Simulation summary

Co solute at the (10-13)[1-210] symmetrical tilt grain boundary in hcp Ru, substitutional at a Ru site 1.3 Å from the GB plane, one solute per 0.67 nm²; DFT (r2SCAN) (remark: this method missed its lab check); energy of the segregated solute minus that of the solute on a substitutional site in bulk Ru -0.36 eV